At the HSE06 level, a •In≡P2O dangling bond with an added H, near the HfO₂/InP(001) interface with In termination (interface 2: InP(001)/HfO₂, lower InP face, cation termination, 1.0 Å into InP) (remark: one site in one model; a lower structure may be missing; a form with H as a separate proton is probably lower; not checked against measurements) shows a H dissociation energy to an interstitial site 6.1 Å into InP, E_F at E_V of InP (positive if bound) of -1.63 eV.